Computed values

1. ilmenite SnZnO₃: r2SCAN ρ 6.763 g/cm³, nearest-neighbor distance averaged over all atoms 2.030 Å, a 5.299 Å, c-axis lattice parameter 14.06 Å, mean distance between the tin site and the 6 closest atoms 2.078 Å [measured: a = 5.284, c = 14.091 Å (ilmenite, powder X-ray diffraction)]
2. tetragonal ordered PdIn₀.₅Al₀.₅ [P4/mmm]: r2SCAN a 3.068 Å, c-axis lattice parameter 6.730 Å, ρ 9.297 g/cm³, nearest-neighbor distance averaged over all atoms 2.683 Å
3. trigonal HgCd₃Se₂Te₂ [P3m1]: Stillinger-Weber (force field) G_VRH 22.23 GPa, aggregate Young's modulus Y (VRH) 57.65 GPa, second-order elastic constant C11 77.72 GPa, second-order elastic constant C12 32.78 GPa, second-order elastic constant C13 30.05 GPa, second-order elastic constant C33 83.89 GPa
4. tetragonal Zr₂ScSi [I4̄m2]: PBEsol lowest zone-center optical phonon frequency (negative if imaginary) 122.1 1/cm
5. chalcopyrite CuBSe₂, -3% [110] uniaxial strain: MS-PBEl mean atomic volume 16.7 A^3/atom
6. tetragonal Na₂HOCl [P4mm]: HSE06+D3(BJ) electron band mass 0.44 m₀
7. tetragonal NbZrN₂ [P4/mmm]: r2SCAN density of states N(E) averaged over approximately EF ± 0.4 eV 0.438 states/eV per atom
8. rhombohedral Bi₂Te₃, under an applied pressure of 4.5 GPa: M06-2X calculated lowest direct bandgap 2.909 eV [measured: Bi2Te3 (R-3m) at ambient pressure: smallest direct gap 0.18 eV]
9. monoclinic In₂Ba₂O₅ [P2₁/c], same cell size and shape as Ba₂Bi₂O₅: HSE06 (remark: without LO-TO splitting) ω_max(Γ) 636 1/cm
10. trigonal Bi₂ZrCu₂ [P3̄m1]: HSE12 (remark: without LO-TO splitting) ω_max(Γ) 204 1/cm
11. tetragonal AuLu₂Hf [P4/mmm]: PBEsol mean atomic volume 22.5 A^3/atom
12. rhombohedral W₃Fe₅ [R32]: AM05 (remark: doubtful: it includes the strain energy of another functional's geometry) formation enthalpy 0.10 eV per atom
13. cubic BiFePbSrO₆ [F4̄3m], same cell size and shape as SrPbFeNbO₆: r2SCAN density of states N(E) averaged over approximately EF ± 0.2 eV 0.057 states/eV per atom, spin polarization ratio near the Fermi energy 49.25 %, maximum atom-resolved spin moment 3.942 μB
14. monoclinic As₂Se₃ [C2/m]: rVV10 calculated band gap 0.45 eV [measured: As2Se3 (amorphous): optical gap 1.76 eV (298 K, Tauc gap)]
15. cubic CuAuLaCa [F4̄3m]: PBEsol bulk elastic modulus 63 GPa
16. orthorhombic Ag₅CuHf₆ [Cmm2]: HSE06 density of states N(E) averaged over approximately EF ± 0.4 eV 0.428 states/eV per atom